Calculated properties

compound  symmetry  case  theory  result  lab value
Ba2 Ir1 O6 Sc1  Fm-3m  C substitutional on O, 1 out of 18  DFT (PBEsol)  density of states within about 0.4 eV of the Fermi energy 0.331 states/eV per atom; spin polarisation in the vicinity of the Fermi level -24.57 %; total spin magnetic moment of the cell 3.749 μ_B; largest single-site spin moment (m_max) 0.802 μ_B  -
Mg2FeGa3  P63/mmc  neutral H interstitial, 36-atom cell  SOGGA11  density of states within about 0.4 eV of the Fermi energy 0.582 states/eV per atom; spin polarisation in the vicinity of the Fermi level -19.80 %; total spin magnetic moment of the cell 5.505 μ_B; largest single-site spin moment (m_max) 1.183 μ_B  -
Ir6 Ru1 V1  P4/mmm  neutral Ir-on-Ru antisite defect, calculated in a cell of 32 atoms  r2SCAN+SOC  density of states within about 0.4 eV of the Fermi energy 0.873 states/eV per atom  -
B2 NiMn  Pm-3m  Fe substituting for Mn, 1 in 16  r2SCAN+rVV10  density of states within about 0.4 eV of the Fermi energy 0.580 states/eV per atom; spin polarisation in the vicinity of the Fermi level -47.03 %; total spin magnetic moment of the cell 75.23 μ_B; largest single-site spin moment (m_max) 3.851 μ_B  -
Ba1 Cu4 P2  C2/m  -  hybrid DFT (HSE06)  density of states within about 0.4 eV of the Fermi energy 0.262 states/eV per atom  -
C15 TiCo2  Fd-3m  Y substitutional on Ti, 1 out of 8  hybrid DFT (HSE06)  density of states within about 0.4 eV of the Fermi energy 0.872 states/eV per atom  -
Mn2FeCoN4  I-4  Ni substituting for Mn (site 1 of 2), 1 in 8  DFT (PBEsol)  density of states within about 0.4 eV of the Fermi energy 0.750 states/eV per atom  -
YScInAl  P4mm  neutral Sc-on-Y antisite, 32-atom cell  hybrid DFT (HSE06)  density of states within about 0.4 eV of the Fermi energy 0.457 states/eV per atom  -
Cr1 Ir2 Zn1  P4/mmm  -  hybrid DFT (HSE06)  density of states within about 0.4 eV of the Fermi energy 0.486 states/eV per atom  -
C3 N1 Nb2 Ti2  R-3m  -  DFT (r2SCAN)  density of states within about 0.4 eV of the Fermi energy 0.336 states/eV per atom  -
Sn  Cmcm  -  DFT (PBEsol)  density of states within about 0.4 eV of the Fermi energy 0.094 states/eV per atom; G_Hill 17.79 GPa; VRH Young's modulus 45.84 GPa; isotropic Poisson ratio (VRH) 0.288; Vickers hardness (empirical model) 2.686 GPa; longitudinal sound velocity v_l (polycrystalline) 3.380 km s⁻¹  Sn (I41/amd): shear modulus 18.4 GPa (cast); Sn (phase not stated): microindentation hardness 7.1 kgf/mm² (projected-area hardness from both Knoop diagonals, 0.98 N load, high-purity metal, Knoop indenter); Sn (tetragonal (white tin), I41/amd): Young's modulus 53 GPa; Sn (tetragonal, I41/amd): Poisson's ratio 0.33 (298 K); Sn (white, I41/amd): longitudinal speed of sound 3.3 km/s (298 K)
Ta3Ru  Pm-3n  -  N12-SX  density of states within about 0.4 eV of the Fermi energy 0.430 states/eV per atom  -